Calculations on MnH2Br4 in P-1 with r²SCAN+U+rVV10 yield a me* along a of 0.70 m_0.
Calculations on C8H8S4 in P2_1/c with r²SCAN+rVV10 yield an effective electron mass at 2° to the ab-plane normal of 2.3 m_0, a conduction-band effective mass along b of 2.4 m_0 and an electron effective mass at 2° from the a axis of 5.5 m_0.
Calculations on SrAg2F11 in I4/mcm with DFT (r2SCAN) yield an electron effective mass in the ab plane of 1.6 m_0 and an electron effective mass along the c axis of 2.4 m_0.
With r²SCAN+rVV10, we obtain for C16H14CaN2O4 in C2/c an electron mass in a direction 2° away from the perpendicular to the b–c plane of 4.2 m_0 and an effective electron mass at 2° to the c direction of 9.9 m_0.
With DFT (r2SCAN), we obtain for NaCaAlF6·H2O in C2/c a me* at 4° from [10−1] of 0.54 m_0, a me* at 11° from [101] of 0.55 m_0 and a conduction-band effective mass along b of 0.59 m_0.
Calculations on Ba2NbVO6 in I4/mmm with r²SCAN+U yield an electron effective mass in the ab plane of 0.44 m_0.
Calculations on C22H28MnN4O6 in P-1 with r²SCAN+rVV10 yield a me* along a of 0.99 m_0 and an electron effective mass m* along a direction tilted 7° from the reciprocal axis b* of 38 m_0.
Calculations on C7H14BiNO2S2 in P21 with r²SCAN+rVV10 yield a me* along [101] of 3.2 m_0, a conduction-band effective mass along b of 4.0 m_0 and a me* at 2° from [10−1] of 11 m_0.
With r²SCAN+rVV10, we obtain for AuSbTe in C2/c an electron mass in a direction 11° away from the perpendicular to the b–c plane of 0.14 m_0, a conduction-band effective mass along b of 0.45 m_0 and an effective electron mass at 11° to the c direction of 0.53 m_0.
Calculations on RbLiTeO4 in I-4 with DFT (r2SCAN) yield an electron effective mass in the ab plane of 0.77 m_0 and an electron effective mass along the c axis of 0.65 m_0.
With DFT (r2SCAN), we obtain for Rb2RhO4 in C2/m an electron effective mass along the c axis of 13 m_0 and a conduction-band effective mass along b of 20 m_0.
Calculations on C3H10CuO8 in P-1 with r²SCAN+rVV10 yield an electron effective mass at 2° from the a axis of 49 m_0.
Calculations on KNaPaTe3 in P2_1/m with r²SCAN+rVV10 yield a conduction-band effective mass along b of 20 m_0.
With r²SCAN+U, we obtain for SrLaTi2O6 in Pc a conduction-band effective mass along b of 0.78 m_0, an electron effective mass at 10° from the a axis of 0.92 m_0 and an effective electron mass at 10° to the ab-plane normal of 2.2 m_0.
Calculations on BaSrMgAs2 in Cmc2_1 with r²SCAN+rVV10 yield a me* along a of 0.26 m_0, an electron effective mass along the c axis of 0.87 m_0 and a conduction-band effective mass along b of 0.87 m_0.
Calculations on Cs2Al2As2O7 in Imm2 with DFT (r2SCAN) yield a me* along a of 0.58 m_0, a conduction-band effective mass along b of 1.1 m_0 and an electron effective mass along the c axis of 2.4 m_0.
With r²SCAN+rVV10, we obtain for NaAgBrCl in P-6m2 an electron effective mass in the ab plane of 0.28 m_0 and an electron effective mass along the c axis of 0.38 m_0.
With r²SCAN+rVV10, we obtain for C9H13F6N2O2PRu in P1 a me* at 6° from [101] of 15 m_0.
With r²SCAN+rVV10, we obtain for Rb2Na2GeS4 in C2/c an electron effective mass at 5° from the a axis of 0.33 m_0, an effective electron mass at 5° to the ab-plane normal of 0.45 m_0 and a conduction-band effective mass along b of 0.52 m_0.
With r²SCAN+rVV10, we obtain for C32H24N6O2 in P-1 an electron effective mass at 11° from the a axis of 3.0 m_0, an effective electron mass at 10° to the ab-plane normal of 4.0 m_0 and an electron effective mass m* along a direction tilted 3° from the reciprocal axis b* of 19 m_0.
Calculations on 2H-BaCoO3 in P6_3/mmc with r²SCAN+U yield an electron effective mass along the c axis of 6.9 m_0.
With DFT (r2SCAN), we obtain for Hg2Zn2O2(SO4)2·H2O in Pbcm a conduction-band effective mass along b of 0.43 m_0, a me* along a of 0.44 m_0 and an electron effective mass along the c axis of 0.84 m_0.
Calculations on Sr4BiPt4O11 in P-1 with DFT (r2SCAN) yield an electron effective mass m* along a direction tilted 11° from the reciprocal axis b* of 0.72 m_0, an electron effective mass at 2° from the a axis of 2.7 m_0 and an effective electron mass at 11° to the c direction of 5.0 m_0.
With DFT (r2SCAN), we obtain for Rb3(AsF6)Cl2 in C2/m a conduction-band effective mass along b of 0.97 m_0, an effective electron mass at 10° to the c direction of 1.1 m_0 and an electron mass in a direction 10° away from the perpendicular to the b–c plane of 1.2 m_0.
Calculations on NaBi2RhO6 in R3 with DFT (r2SCAN) yield an electron effective mass in the ab plane of 1.2 m_0 and an electron effective mass along the c axis of 1.5 m_0.
Calculations on C10H12AgN5O3 in C2/c with r²SCAN+rVV10 yield a me* at 5° from [101] of 9.9 m_0 and an electron effective mass at 26° from the a axis of 24 m_0.
Calculations on CsRbNaAs in P-3m1 with r²SCAN+rVV10 yield an electron effective mass in the ab plane of 0.17 m_0 and an electron effective mass along the c axis of 0.23 m_0.
Calculations on TlCoSbCl6 in P312 with r²SCAN+U+rVV10 yield an electron effective mass in the ab plane of 14 m_0 and an electron effective mass along the c axis of 45 m_0.
Calculations on Rb4ThMo4O16 in C2/c with DFT (r2SCAN) yield a conduction-band effective mass along b of 7.1 m_0 and an electron effective mass along the c axis of 17 m_0.
Calculations on Li2TlInCl6 in R-3 with r²SCAN+rVV10 yield an electron effective mass in the ab plane of 0.93 m_0 and an electron effective mass along the c axis of 0.54 m_0.
Calculations on BaSr3O4 in Cmmm with DFT (r2SCAN) yield a conduction-band effective mass along b of 0.48 m_0, an electron effective mass along the c axis of 0.60 m_0 and a me* along a of 0.62 m_0.
Calculations on Ba2YMn2F11 in P3_2 with r²SCAN+U yield an electron effective mass in the ab plane of 0.60 m_0 and an electron effective mass along the c axis of 0.62 m_0.